C10H8N2O2 (C2/c)
functional: r2SCAN+rVV10
valence-band separation Ev1 − Ev2: 0.00 eV